zinc-blende Si₀.₅Ge₀.₅ in F4̄3m, C_{Si}–Fᵢ pair, chemically ordered alloy / HSE06 (remark: C_Si–F_i(+1) can rearrange into a lower defect; the host may rearrange around C_Si–F_i(0)) / metastable charge-state transition level (0/+1) referenced to the VBM: 0.75 eV / metastable charge-state transition level (0/+1) under the CBM: 0.34 eV
Ca₂V₃O₈ in C2/m, point defect Vac_{Ca}×, μ_Ca at the Ca-rich limit / r²SCAN+U / formation enthalpy: 7.2 eV
CuGa₃P₂Se₂ in P4̄m2, (1 1 4) facet, top layer CuGa₃P₂Se₂, then CuGa₃P₂Se₂ / r²SCAN / vertical relaxation of surface gallium (negative towards the centre of the slab): -0.47 Å / vertical relaxation of surface phosphorus (negative towards the centre of the slab): 0.16 Å / vertical relaxation of surface copper (negative towards the centre of the slab): -0.51 Å
NdAuSn in P6₃mc, (101̄2) facet, top layer Sn, then Au and 2 Nd / r²SCAN / work function φ: 3.9 eV
V₄Si₂C in Pbam, (1 0 0) facet, top layer V, then V and Si / r²SCAN / work function φ: 4.2 eV
Ag2ZnSiS4 in Pc, Ag migration by the vacancy mechanism, charge: 1, path: the easiest / r²SCAN on a learned potential's paths / diffusion energy barrier: 0.48 eV
Nd(IO₃)₃ in P2₁/c, point defect Hf_{Nd} / HSE06 (remark: 4f levels left out) / charge-state transition level (-1/+1) referenced to the VBM: 3.09 eV / charge-state transition level (-1/+1) under the CBM: 1.81 eV
Ca₃InP₃ in Pnma, point defect Cr_{In} / r²SCAN with HSE06 band edges / zero-phonon line (ZPL) for electron capture at q = 0: 0.85 eV / lattice relaxation energy for electron capture by the 0 charge state: 0.35 eV / ⟨ħω⟩ (e⁻ capture, initial q = 0): 32 meV / lower bound on the HR factor for electron capture at charge 0: 10.9 / classical barrier for electron capture by multiphonon emission at a center of charge 0: 0.18 eV / emission peak energy for radiative electron capture in charge state 0: 0.50 eV